Simulation summary

Formula	Symmetry	System	Method	Remark	Result
reaction SiF* + H* → HF* + Si* on Ni/Si-terminated NiSi(010) (axes b < a < c)	-	-	harmonic transition-state theory on r²SCAN+rVV10//rev-vdW-DF2	the same calculation in rev-vdW-DF2 missed its lab check on barriers	log10 of the forward rate constant in s⁻¹ (200 °C, per site at unit coverages) -13.2; log10 of the forward rate constant in s⁻¹ (300 °C, per site at unit coverages) -8.5; log10 of the forward rate constant in s⁻¹ (400 °C, per site at unit coverages) -5.3; log10 of the backward rate constant in s⁻¹ (300 °C, per site at unit coverages) 7.9
Cu	Fm-3m	interstitial O paired with Zr substituting for Cu, separated by 1.97 Å, 4 host atoms adjacent to both, 5 Cu around O, 108-site supercell	DFT-r2SCAN	-	shortest O-Cu distance 1.95 Å
process AsHCl2(g) + e⁻ → AsHCl(g) + Cl⁺(g) + 2e⁻	-	-	r²SCAN-D4//ωB97X-D3(BJ)	not checked against measurements	thermochemical threshold energy at 0 K 16.19 eV
non-polar orthorhombic (Pbcn) HfO2 with W on 6.25% of the cation sites and compensating vacancies on 3.12% of the cation sites	-	stress-free, one quasi-random Hf29W2O64 cell	r²SCAN+rVV10	-	effective coordination number of W 5.4; mean bond length of W 1.896 Å; effective coordination number of Hf 5.8; mean bond length of Hf 2.082 Å; effective coordination number of O 2.8; mean bond length of O 2.062 Å
W(110) with adsorbed NH3 and no other surface species or termination layer	-	coverage 0.88 × 10¹⁴ cm⁻², molecular state	vdW-DF2	the same calculation in r2SCAN+rVV10 missed its lab check	adsorption energy (negative if bound) -0.93 eV
amorphous TiO2 with 4.1×10¹⁴ OH/cm²	-	reaction BuPO3H2 → O2P(OH)Bu* + H* (by O-H scission; BuPO3H2 = butylphosphonic acid), 1.46 nm² periodic slab, gas held at 10 Pa	transition-state theory on ωB97M-V//r²SCAN+rVV10	r2SCAN+rVV10 missed its lab check on sticking probabilities; one patch of a glass that a learned potential made	log10 of the rate constant of the reaction from the adsorbed state in s⁻¹ (250 °C) 9.5
amorphous SiO2 with 4.1 OH per nm²	-	reaction O-H* + AsH3 → O-AsH2* + H2, 1.45 nm² cell	ωB97M-V//r²SCAN+rVV10	not checked against measurements; one patch of a glass that a learned potential made; the slab has a lower form	reaction energy (from the separated reactants to the adsorbed products) 0.19 eV; reaction energy (from the separated reactants to the separated products) 0.28 eV; desorption energy of the gaseous product 0.09 eV
a shorted capacitor of tetragonal (P4mm) PbZr0.5Ti0.5O3 (001) between NbO2-ended SrNbO3(001) electrodes	-	17 cation planes thick, ending in PbO, ordered alloy, cubic perovskite SrNbO3 strained to fit the film, abrupt single-domain model	LDA on r²SCAN+rVV10 geometries	not checked against measurements; sensitive to spin; carriers spilled into the film in r2SCAN+rVV10, so barriers and fields reflect a pinned band edge, not the interface	out-of-plane electric field in the film (negative if it opposes the polarization) -1.4 MV/cm
gas-phase electron-impact dissociative ionization e + BFBr → BBr⁺ + F + 2e	-	-	ωB97M-V//ωB97X-D3(BJ)	not checked against measurements	thermochemical threshold energy at 0 K 15.11 eV
the aqueous equilibrium [Zn(H2O)6]²⁺ + C7H5N2⁻ ⇌ [Zn(C7H6N2)(OH)(H2O)2]⁺ + 3 H2O	-	ligand, in any protonation state: benzimidazole	PBE0-D3(BJ)/SMD//B3LYP-D4 with no outer waters	the same calculation in ωB97M-V/SMD missed its lab check; the method's mean absolute error on like measurements is 8.8 log units	log10 of the binding constant at 25 °C 13.4
(2×1)-reconstructed Si(100) carrying one H on every dimer atom	-	etch step (*Ge)(*Si)(*SiH)SiF + HF(g) + H2O(g) → (*Ge)(*SiH)SiF2 + *SiH + H2O(g) (HF breaking the Si-Si back bond, with H2O as the proton's relay; Ge in place of one of the site's Si neighbours), surface unit cell of 1.18 nm²	r²SCAN+rVV10	the saddle covers only a later part of the step	lower bound on the transition state's imaginary frequency 151 cm-1
monoclinic HfO2(-111) hydroxylated to 2.3 bridged and 2.3 terminal OH groups/nm²	-	C atom (in C6H15HfN2; bonded to H, N, C and Hf) of the adsorbed product of the step O-Hf(NEtMe)3* → O-Hf(NEtMe)(NMeCHMe)* + HNEtMe (earlier: Hf(NEtMe)4 binds at O-H and loses NEtMe as HNEtMe), adsorbate coverage of 0.76 per nm²	HSE06 ΔSCF on r²SCAN+rVV10 geometries	its lab check passed, but had no case like this; the product may have lower forms	core-level C 1s binding energy (from the vacuum level of the adsorbate-free surface, calibrated to one measured line) 288.76 eV
H_i near the o-Hf0.5Zr0.5O2(100)/a-SiO2 interface	-	2.8 Å inside a-SiO2 from interface 2, coordinated by 1 O (q = +1) or by 1 Si and 1 Zr (q = -1)	DFT-HSE06	one site in one model; its depth differs with its charge	net spin moment (charge state -1) 0.00 μB; length of the H atom's shortest bond, to Si (charge state -1) 1.623 Å; intrinsic atomic orbital (IAO) charge of the H atom (charge state -1) -0.28 e
rutile phase of TiO2	-	(100) film strained 25% of the way to the lattice of SnO2, space group Pnn2, the ideal rutile cell's axes	DFT-PBEsol	not checked against measurements	lattice constant a 4.520 Å; lattice constant b 4.637 Å; lattice constant c 3.007 Å; volume per formula unit 31.51 Å³
Ta	Im-3m	[-1-11] shear on (112) at fixed hydrostatic p = 4 GPa, other σij relaxed, σ and ε taken with respect to the unsheared state at p	DFT-r2SCAN	past the first instability in r2SCAN	lowest phonon frequency (over a small supercell's wavevectors without the translations, negative if imaginary, at 17.5% shear strain) -0.78 THz
4H-SiC(0001) slab with every top-layer silicon atom terminated by one hydrogen atom	-	reaction Si-H* + MoO2Cl2 → Si-(MoO2Cl2·H)*, 0.98 nm² periodic slab, gas held at 10 Pa	transition-state theory on rev-vdW-DF2//r²SCAN+rVV10	this method missed its lab check on sticking probabilities; on the hexagonally stacked one of this polytype's two terraces	Arrhenius activation energy of the reaction from the adsorbed state (250 °C) 1.10 eV; log10 of the rate constant of the reaction from the adsorbed state in s⁻¹ (250 °C) 1.0; log10 of the reverse rate constant in s⁻¹ (250 °C) -1.2; log10 of the forward rate per site in s⁻¹, ignoring the reverse reaction (250 °C) -9.4
hydroxylated α-Al2O3(0001), with 15.3 bridging OH per nm²	-	surface O atom (bonded to 2 H and 2 Al; donating 3 H bonds to O; level with the adsorbate-free surface's top heavy atom) beside reacted hexafluoroacetylacetone (enol) (split into C5HF6O2 (with no bond to the surface) and H (on O)), coverage 0.73 per nm²	r²SCAN ΔSCF on r²SCAN+rVV10 geometries	its lab check passed, but had no case like this; other products may be lower	core-level O 1s binding energy (from the vacuum level of the adsorbate-free surface, calibrated to one measured line) 537.67 eV; core-level O 1s binding-energy shift (relative to the substrate's own line) 3.43 eV; initial-state part of the O 1s shift (relative to the substrate's own line) 2.63 eV; final-state (screening) part of the O 1s shift (relative to the substrate's own line) 0.80 eV
amorphous InGaZnO4	-	Ga atom (neighbours O at 1.84, 1.85 and 1.87 Å; H at 1.69 Å; nearest metal Ga at 2.97 Å; 1.69 Å from the defect) at interstitial H (charge -1; as H on metal; nearest metals Ga at 1.7 Å, Zn at 1.7 Å, Ga at 3.0 Å, In at 3.3 Å and Ga at 3.4 Å)	LAK on r²SCAN geometries	such values missed their lab check; a learned potential made the glass; the structure isn't a minimum in HSE06; usually not the lowest form at this charge	quadrupole coupling C_Q of ⁷¹Ga 11.3 MHz; field-gradient asymmetry η 0.33
CuAuSn	I4/mmm	structure optimized with r2SCAN	DFT-r2SCAN	-	mean Fermi velocity 11.9 ×10⁵ m/s
TiN(111) slab capped by a complete O plane in place of the next N plane, with one O–H bond per three capping O atoms	-	F atom (in C4HF5, which has no bond to the surface; bonded to C; F-C 1.32 Å; one of 4 alike) of reacted hexafluorobutadiene (split into C4HF5 (with H from the slab, with no bond to the surface) and HF (with H from the slab, with no bond to the surface)), adsorbate coverage of 1.08 per nm²	RPBE ΔSCF on r²SCAN+rVV10 geometries	its lab check passed, but had no case like this; an idealized termination; other products may be lower	core-level F 1s binding energy (from the Fermi level, calibrated to one measured line) 687.60 eV
a free-standing (101) film of 5 cation layers cut from tetragonal (P42/nmc) ZrO2	-	indexed on a 3.6 × 3.6 × 5.2 Å cell, bare	r²SCAN+rVV10	not checked against measurements	mean bond length in cation layer 1 (counted from the surface, mean of both faces) 2.160 Å; mean bond length in cation layer 2 (counted from the surface, mean of both faces) 2.162 Å; mean bond length in cation layer 3 (counted from the surface, mean of both faces) 2.164 Å
polar orthorhombic (Pca21) ZrO2 with Cd on 9.38% of the cation sites and compensating vacancies on 4.69% of the O sites	-	stress-free, one quasi-random Zr29Cd3O61 cell, single domain, axis 1 the long one and 3 along the polarization as counted from fluorite	DFT-r2SCAN	not checked against measurements; the polar phase is strongly distorted	elastic constant C44 61 GPa; elastic constant C55 52 GPa; elastic constant C66 69 GPa
Ga,Ta-codoped polar orthorhombic Hf0.5Zr0.5O2 (Pca2₁) with 6.25% Ga and 6.25% Ta on the cation sites	-	zero stress, one Hf14Zr14Ga2Ta2O64 SQS supercell, coherent switching, oxygen moving across the cation planes, Pbcm pathway	r²SCAN+rVV10	-	volume per cation site (at the transition state) 32.30 Å³; calculated band gap (at the transition state) 4.2 eV
chlorine substituting for oxygen in amorphous indium gallium oxide with In:Ga = 3:1	-	-	HISS	a learned potential made the glass; not checked against measurements; the sites that gave a value needn't be typical	standard deviation over sites of the reaction energy of filling the O vacancy (from ½Cl2, charge 0 when empty and +1 when filled, Fermi level at the conduction band minimum) 0.46 eV